Computed values

[GGA-PBEsol] hexagonal-diamond Ge in P6_3/mmc, (0001) surface plane, hydrogen-terminated film, 6.7 Å thick: IP = 4.46 eV
[HSE06@PBE] lithium hafnium fluoride Li2HfF6 in P-31m, (11-20) surface plane, film 10.1 angstroms in thickness: IP = 9.42 eV
[PBE0] ordered Cd0.75Zn0.25O in C2/m, (010) surface plane, film 4.9 angstroms in thickness: IP = 5.83 eV
[GGA-PBEsol] ordered NaBr0.5Cl0.5 in P4/mmm, (110) surface plane, film 5.8 angstroms in thickness: IP = 6.70 eV